DFT results

We ran PBE with spin-orbit coupling, by independent particles and with the shift to HSE06's gap, at long wavelengths on trigonal KSiBO4 [#159] (gap: HSE06, wavelength: 193, thickness: 500) and found that its long-wavelength refractive index (IPA + SOC) is 1.61 and its Δn(ω→0) (IPA+SOC) is 0.003.